DFT results

[DFT-PBEsol] MoSi2-type TaNi₂, under uniaxial strain of +2% in the [110] direction: mean transverse strain = -0.439 %
[DFT-PBEsol] shandite-type Ni₃Sn₂S₂ (space group R3̄m, No. 166), under uniaxial strain of -2.4% in the [0001] direction: mean transverse strain = 0.904 %
[DFT-PBEsol] anti-CdI2-type Ta₂C, under uniaxial strain of +1% in the [0001] direction: mean transverse strain = -0.223 %
[DFT-PBEsol] Zn₂STe (space group R3m, No. 160), under uniaxial strain of -0.5% in the [0001] direction: mean transverse strain = 0.128 %
[DFT-PBEsol] NiAs-type ScTe (space group P6₃/mmc, No. 194), under uniaxial strain of +1.2% in the [0001] direction: mean transverse strain = -0.539 %
[DFT-PBEsol] alpha-quartz SiO₂, under uniaxial strain of +1.2% in the [0001] direction: mean transverse strain = -0.074 %
[DFT-PBEsol] hexagonal MoP, under uniaxial strain of +1.5% in the [11̄00] direction: mean transverse strain = -0.362 %
[DFT-PBEsol] MgCdS₂ (space group P3m1, No. 156), under uniaxial strain of -1.5% in the [0001] direction: mean transverse strain = 0.494 %
[DFT (r2SCAN)] B₂NP (space group P4̄m2, No. 115), under uniaxial strain of +3% in the [001] direction: mean transverse strain = -0.533 %
[DFT-PBEsol] InAl₂PAs₂ (space group P3m1, No. 156), under uniaxial strain of -2.25% in the [11̄00] direction: mean transverse strain = 0.620 %
[DFT-PBEsol] Sc2InN3 (space group I4/mmm), +1.2% uniaxial strain along [001]: mean transverse strain = -0.285 %
[DFT-PBEsol] NaInO₂ (space group R3̄m, No. 166), under uniaxial strain of -2.25% in the [0001] direction: mean transverse strain = 0.363 %
[DFT-PBEsol] InAlP₂ (space group P4̄m2, No. 115), under uniaxial strain of +1.6% in the [110] direction: mean transverse strain = -0.554 %
[DFT (r2SCAN)] HfSiC₂ (space group R3m, No. 160), under uniaxial strain of +2% in the [0001] direction: mean transverse strain = -0.468 %
[DFT-PBEsol] rhombohedral Sb, under uniaxial strain of -1% in the [11̄00] direction: mean transverse strain = 0.341 %
[DFT-PBEsol] ScInN2 (space group R3m), +0.75% uniaxial strain along [11-20]: mean transverse strain = -0.262 %
[DFT-PBEsol] wurtzite InN, under uniaxial strain of +1% in the [0001] direction: mean transverse strain = -0.262 %
[DFT-PBEsol] AlBP₂ (space group R3m, No. 160), under uniaxial strain of +1.6% in the [0001] direction: mean transverse strain = -0.322 %